Simulation summary

orthorhombic HgZn3S2Se2 [Cmm2] by PBEsol => Debye temperature derived from elastic moduli 249.2 K
monoclinic BaHCl2 [P2/m] by PBEsol => Debye temperature derived from elastic moduli 215.0 K